DFT results

When Cl_S (site 2 of 3) in orthorhombic Mo₃ReS₆Te₂ [Pmm2, #25] (doped with 16.7% chlorine) is calculated with SG4, the density of states within about 0.4 eV of the Fermi level is 0.273 states/eV per atom.